Compound, Symmetry, Case, Theory, Result
AgMg2AlTe4, I-42m, -, r2SCAN+rVV10 and r2SCAN, "wavenumber of the most intense infrared band 257 cm^-1; I_IR of the strongest band 582 km/mol; total IR intensity 1892 km/mol; ω_LO,max 326 cm^-1"
Sc₄Zr₃O₁₂, P1, mobile electrons, HSE06 + SOC, absolute Seebeck coefficient S(T = 900 K) at doping level N = 1e+18 cm⁻³ -794 uV/K; absolute Seebeck coefficient S(T = 900 K) at doping level N = 1e+19 cm⁻³ -596 uV/K; absolute Seebeck coefficient S(T = 900 K) at doping level N = 1e+20 cm⁻³ -398 uV/K; absolute Seebeck coefficient S(T = 900 K) at doping level N = 1e+21 cm⁻³ -206 uV/K
In₂Se₃, Cc, -, r2SCAN+rVV10 and r2SCAN, largest longitudinal piezoelectric stress constant 0.31 C/m2; maximum d_33 over all directions 7.1 pC/N; max. shear d coefficient 12.6 pC/N; magnitude of d_h 0.7 pC/N; maximum longitudinal piezoelectric voltage coefficient g_33* 79.6 mV m/N; largest squared thickness coupling factor 1.9 %
NiSnTeO₆, P-31c, at 600 K, r2SCAN+U, median phonon mean free path for heat conduction 54 nm; median group speed of heat-conducting phonon modes 3.7 km s⁻¹; τ_median of heat-conducting phonons 11 ps
RhBr₃, C2/m, -, r2SCAN and r2SCAN+rVV10, high-frequency relative permittivity 6.18; vibrational part of the static dielectric constant 0.56; refractive index 2.49; double refraction 0.458; electronic zero-frequency reflectivity R(0) 0.182; electronic polarizability α_e 15.6 Å³ per formula unit
ScPSe2S2, P-1, at 300 K, r2SCAN+rVV10, third-order anharmonic force in classically sampled thermal configurations as a percent of the harmonic force 16; percentage of the inverse lifetime of heat-carrying phonons due to four-phonon collisions 8; percentage contribution of tunneling to thermal conductivity 5
BeGeP₂, I-42d, -, r²SCAN, ω_max 616 cm^-1; highest Γ-point LO phonon wavenumber 616 cm^-1; phonon band center 339 cm^-1; Debye temperature from the mean phonon frequency 650 K; largest gap in the phonon spectrum 121 cm^-1; zero-point energy (ZPE) 63.0 meV atom⁻¹
Y₃CuSiS₇, P6₃, at 600 K, r²SCAN, median phonon mean free path for heat conduction 16 nm; median group speed of heat-conducting phonon modes 2.8 km s⁻¹; τ_median of heat-conducting phonons 5.0 ps
RbLuSe₂, R-3m, -, r2SCAN+rVV10, average Rb vibrational frequency ω_av 84 cm^-1; average Lu vibrational frequency ω_av 99 cm^-1; average Se vibrational frequency ω_av 138 cm^-1
albite (NaAlSi₃O₈), -, mobile electrons, HSE06 + SOC, maximum power factor divided by relaxation time at 300 K 2.9 ×10¹⁰ W/(m K² s); maximum power factor divided by relaxation time at 600 K 8.2 ×10¹⁰ W/(m K² s); maximum power factor divided by relaxation time at 900 K 15 ×10¹⁰ W/(m K² s)
Y2CSe, R-3m, at 600 K, r²SCAN, third-order anharmonic force in classically sampled thermal configurations as a percent of the harmonic force 18; percentage of the inverse lifetime of heat-carrying phonons due to four-phonon collisions 13; percentage contribution of tunneling to thermal conductivity 5
YbAl₂S₄, Cccm, at 300 K, r²SCAN, third-order anharmonic force in classically sampled thermal configurations as a percent of the harmonic force 16; percentage of the inverse lifetime of heat-carrying phonons due to four-phonon collisions 10; percentage contribution of tunneling to thermal conductivity 6